Computed values

Crystal; System; Method; Shortest Nb-Nb distance within the cluster [Å]; Shortest distance to a surface O atom [Å]; Net Bader charge on the cluster [e]; Net Hirshfeld spin moment on the cluster [μB]; Adhesion energy against the free cluster frozen in this shape (positive if bound) [eV]
a 4-atom Nb cluster on hydroxylated monoclinic HfO2(-111), with 2.3 terminal OH and 2.3 bridging OH per nm²; lowest flat-lying form; r2SCAN+rVV10; 2.32; 2.14; 0.88; 0.2; 6.68